* rhombohedral Bi2SSe2 (space group #160): r2SCAN+rVV10 first-neighbor distance r(Bi–S) 2.75 Å, first-neighbor distance r(Bi–Se) 2.84 Å
* tetragonal Cd2STe (space group #115): r2SCAN+rVV10 first-neighbor distance r(Cd–S) 2.57 Å, first-neighbor distance r(Cd–Te) 2.79 Å